Simulation summary

* NpAlGa [P6/mmm]: TM (remark: doubtful) average DOS within approximately ±0.4 eV of the Fermi level 1.307 states/eV per atom, spin polarisation in the vicinity of the Fermi level -8.26 %, largest atomic spin magnetic moment 3.305 μB